DFT results

We ran transition-state theory on optB88-vdW//r2SCAN+rVV10 (no better than guessing on published processes) on the initial uptake of tetrakis(dimethylamido)hafnium after the inhibitor butanal (100 Pa; a full layer wherever it stays) on bare W(110) versus β-Si3N4(0001) with 6.0 OH and 6.0 NH per nm² (precursor at 10 Pa) (remark: r2SCAN+rVV10 missed its lab check on sticking probabilities; first steps on ideal surfaces, not a film's selectivity; the slab has a lower form; this approach missed its lab check on selectivity; uptake on W(110) may be too high) and found that its base-10 logarithm of the W(110)-to-hydroxylated-Si3N4 uptake rate ratio at 150 °C is -16.1, its base-10 logarithm of the W(110)-to-hydroxylated-Si3N4 uptake rate ratio at 250 °C is -15.1 and its base-10 logarithm of the W(110)-to-hydroxylated-Si3N4 uptake rate ratio at 350 °C is -14.3.